When Sb₃Sc₃TeY (Amm2) is calculated with DFT-r2SCAN, the E_f is -1.26 eV per atom. When a (001) slab of Cu₂Y₃Zn₄ (around 8 Å in thickness, indices relative to the ordered structure's axes) is calculated with vdW-DF-cx, the density of states within about 0.2 eV of the Fermi energy is 0.929 states/eV per atom. When the (100) facet of GeS₂ (Fdd2) (9.2 Å thick layer) is calculated with DFT-HSE06, the computed lowest direct band-gap energy E_dir is 2.601 eV. When a neutral interstitial hydrogen atom (Hᵢ) in Pb₈S₅Se₃ (P1̄) (relative to the pure elements, supercell of 32 atoms) is calculated with DFT-r2SCAN (remark: doubtful), the E_f is 1.24 eV. When a substitutional potassium impurity at the strontium site (K_Sr) (9-fold site) in Ag₂Sr₅Zn (Fmmm) (1/20 substitution) is calculated with DFT-HSE06, the density of states within about 0.4 eV of the Fermi energy is 0.629 states/eV per atom. We ran r2SCAN+D3(BJ) on InPSZn (R3m) and found that its volume is 22.6 A^3/atom. We ran vdW-DF2 on a substitutional gold impurity at the silver site (Au_Ag) in AgHfPd₆ (P4/mmm) (1/4 substitution) (remark: doubtful: it includes the strain energy of another functional's geometry) and found that its substitutional energy is -0.12 eV. We ran DFT-r2SCAN on the (100) facet of FeIr₂Rh (I4/mmm) (7.6 Å thick layer) and found that its mean nearest-neighbour (NN) spacing is 2.614 Å, its slab thickness between the outermost nuclei is 5.633 Å and its shortest interatomic distance is 2.603 Å. When Se₄Zr₅ (I4/m) is calculated with MACE-MPA-0 (machine-learned potential), the elastic stiffness coefficient c44 is 42.66 GPa, the Poisson's ratio from the Hill-averaged bulk and shear moduli is 0.295, the longitudinal wave speed c_L in a polycrystal is 4.668 km s⁻¹, the polycrystalline transverse sound velocity is 2.519 km s⁻¹ and the θ_D from the mean sound velocity is 297.2 K. When a substitutional lead impurity at the silver site (Pb_Ag) in AgBrH₃N (P2₁/m) (1/8 substitution) is calculated with DFT-r2SCAN, the M_tot per cell is 1 μ_B and the largest local spin magnetic moment μ_spin is 0.178 μ_B. We ran PET-MAD-S 1.6 (machine-learned potential) on CdHg₃S₂Te₂ (Amm2) and found that its bulk modulus B_0 is 46 GPa. We ran HSEsol on the (010) facet of Ba₂HfOS₃ (Immm) (12.4 Å thick layer) and found that its computed lowest direct band-gap energy E_dir is 2.225 eV. When HgMg₂S₃SeZn (Cm) is calculated with PET-OMat-S (machine-learned potential), the bulk modulus B_0 is 54 GPa. We ran r2SCAN+rVV10 on CoGaMnTa (F4̄3m) and found that its volume is 12.7 A^3/atom. When a substitutional hafnium impurity at the titanium site (Hf_Ti) (site 2 of 2) in Th2S3-type O₃Ti₂ (Pnma) (1/16 substitution) is calculated with evGW0@r2SCAN (remark: doubtful), the computed widest gap in the density of states around E_F is 0.566 eV and the computed E_gap (HOMO-LUMO) is 0.566 eV. When undoped O3Ti2 (corundum, R-3c) is measured, the band gap is 0.2 eV (298 K). We ran DFT (LDA) on the (101̄0) facet of Ca₃Ga₃GePd₂ (P6̄2m) (12.6 Å thick layer) and found that its density of states within about 0.2 eV of the Fermi energy is 0.396 states/eV per atom.